[ωB97M-V/SMD//B3LYP-D4] the intermediate in the aqueous cleavage of the W-O bond of WO2(OH)-OWO2OH (a cluster model of WO3) by NH2OH (by its O), 3 further explicit waters, etchant at 1 mol/L, a path on which the metal first binds the new group; at this point: with the bond whole and a new group other than water on the metal: WBI of the W–O bond to the leaving group = 0.75, intrinsic atomic orbital (IAO) charge on the W center = 2.04 e, charge of the departing O atom in the intrinsic atomic orbital basis = -0.83 e
[ωB97M-V/SMD//B3LYP-D4] first intermediate of W–O bond scission in WO2(OH)-OWO2OH (WO3 cluster model) by aqueous HF2⁻, 2 further explicit waters, etchant at 1 mol/L, a path on which the metal first binds the new group; at this point: with the bond whole and a new group other than water on the metal: WBI of the W–O bond to the leaving group = 0.71, intrinsic atomic orbital (IAO) charge on the W center = 2.10 e, charge of the departing O atom in the intrinsic atomic orbital basis = -0.83 e, W-F Wiberg bond order (new bond) = 0.59